rhombohedral Li$_7$O$_6$Ta [No. 146]
functional: HSE06
atomic volume: 9 A^3/atom

monoclinic GeIn$_2$MgO$_8$Tl$_2$ [No. 8]
functional: HSE06
atomic volume: 15 A^3/atom

tetragonal F$_5$GeK$_2$NaO [No. 107]
functional: r2SCAN
atomic volume: 14 A^3/atom

rhombohedral MgPb$_3$SnTe$_5$ [No. 160]
functional: MACE-MPA-0 (machine-learned potential)
atomic volume: 33 A^3/atom